DFT results

rhombohedral indium sulfide (In$_{2}$S$_{3}$) (R$\bar{3}$m, rhombohedral), 2D slab, 2 layers by hybrid DFT (HSE06) => electron affinity 5.61 eV
orthorhombic magnesium zinc oxide (MgZnO$_{2}$) (Pmn2$_{1}$, orthorhombic), (100) facet, 5.0 Å film by PBE0@PBE => electron affinity 2.86 eV
Bi3SbSeTe5, neutral Te vacancy (site 5 of 5) in a sheet, 20-atom cell by HSE06@PBE (remark: doubtful) => electron affinity 4.38 eV
SnPb2SeTe2 (P-3m1), (10-10) surface, 11.5 Å film by DFT-PBEsol => electron affinity 4.10 eV
aluminum arsenide (AlAs), slab cut parallel to the (110) plane, about 12 Å thick by DFT-PBE => electron affinity 4.30 eV
(11$\bar{2}$0) anti-CdCl2-type Cs$_{2}$O surface (R$\bar{3}$m, rhombohedral), 6.2 Å film by DFT (r2SCAN) => electron affinity 1.21 eV; vs lab value: Cs2O (R-3m): electron affinity = 0.6 eV (n-type)
(110) B1 YN surface, 6.9 Å film by DFT-PBEsol => electron affinity 1.91 eV
orthorhombic CrSBr (Pmmn, orthorhombic), 2D slab, 1 layer by MS2 => electron affinity 4.99 eV
(11$\bar{2}$0) rhombohedral Zn$_{2}$SSe surface (R3m, rhombohedral), 7.8 Å film by DFT-PBEsol => electron affinity 3.69 eV
lead selenide (PbSe), slab cut parallel to the (001) plane, about 9 Å thick, with Ba for the outermost Pb by MS2 => electron affinity 2.29 eV
hexagonal titanium oxide (TiO$_{2}$) (P6$_{2}$22, hexagonal), (10$\bar{1}$1) facet, 3.9 Å film by hybrid DFT (HSE06) => electron affinity 4.24 eV; vs lab value: TiO2 (rutile, P42/mnm): electron affinity = 3.9 eV (approximate)
(11$\bar{2}$0) rhombohedral CdPbSSe surface (R3m, rhombohedral), 8.5 Å film by DFT-PBE => electron affinity 3.55 eV
(11$\bar{2}$0) rhombohedral Zn$_{3}$Cd$_{2}$S$_{3}$Te$_{2}$ surface (R3m, rhombohedral), 6.3 Å film by DFT-PBE => electron affinity 3.81 eV
trigonal calcium cadmium antimonide (CaCd$_{2}$Sb$_{2}$) (P$\bar{3}$m1, trigonal), (10$\bar{1}$1) facet, 14.2 Å film by HSE06@PBE => electron affinity 3.57 eV
(100) beta-GaInO$_{3}$ surface, 6.5 Å film by HSE06@PBE => electron affinity 4.72 eV
Al2 Ga1 In1 N4 (Cm), (010) face, 4.8 Å slab by PBE+D3(BJ) => electron affinity 4.19 eV